Calculated properties

Calculations on tetragonal MgLi2SiSe4 (space group I-42m, tetragonal) with PBEsol yield a formation energy of -0.95 eV per atom.